formula; space group; case; theory; remark; result
Rh; Fm-3m; freestanding (100) thin film (t = 1.14 nm), 6 atomic planes, ordered array of 6.9 O adatoms per nm² on the upper surface, at 300 K, current flow in the [011] direction; DFT-r2SCAN; not checked against measurements; "width-normalized ballistic conductance 18.9 G₀/nm; ballistic conductance normalised to cross-sectional area 1.28 ×10¹⁵ S/m²; specific ballistic conductance (G/A) divided by its bulk value 0.555; σ/σ_bulk (same constant τ) 0.353; G_bal/G_bal,clean along the same crystal direction 0.696"
amorphous HfO2 with 6.7 OH/nm²; -; "reaction O-H* + HfCp(NMe2)3 → O-Hf(C5H5)(NMe2)2* + HNMe2 (HfCp(NMe2)3 = (cyclopentadienyl)tris(dimethylamido)hafnium) at a full inhibitor layer of acetylacetone (enol) (bound by Hacac + OH* → C5H7O2* + H2O; 3.3 per nm²), at a gas pressure of 10 Pa, in a 1.19 nm² simulation cell"; transition-state theory on r2SCAN+rVV10; "not checked against measurements; a higher saddle may lie on the way; a surface atom is drawn up, over an unknown barrier; an unconfirmed saddle; one patch of a glass that a learned potential made; with estimated vibrations"; "log10 of net reaction events per site per second at 150 °C, disregarding competing reactions -27.4; log10 of net reaction events per site per second at 250 °C, disregarding competing reactions -23.5; log10 of net reaction events per site per second at 350 °C, disregarding competing reactions -20.9"
gas-phase ligand-exchange reaction Pt(CH3)2(CO)2 + SiH2Cl2 → Pt(CH3)Cl(CO)2 + SiH2ClCH3; -; -; CCSD(T)//ωB97X-D3(BJ); not checked against measurements; H(products) − H(reactants) at 298 K -9.9 kJ/mol
amorphous ternary oxide containing indium and zinc in a mole ratio of 1 to 1; -; "O atom (bonded to 1 In and 2 Zn; 3.58 Å from the defect) at an O vacancy holding one H (charge -1; as H on metal; the missing O was bonded to 1 In and 3 Zn; nearest metals Zn at 1.8 Å, Zn at 2.1 Å, In at 2.2 Å, Zn at 2.4 Å and Zn at 3.3 Å)"; DFT-r2SCAN; "not checked against measurements; a learned potential made the glass; it may ionize in a larger cell; metals trap two of the electrons, and in HSE06 such forms are almost never as stable as charge +1; without the cell's charged background, about 0.2 eV higher per unit of positive charge; with the core hole its sign may differ"; "initial-state chemical shift of the O 1s binding energy from its mean in the defect-free film -0.47 eV; initial-state oxygen 1s core-electron binding energy minus that of the same atom without the defect 0.05 eV"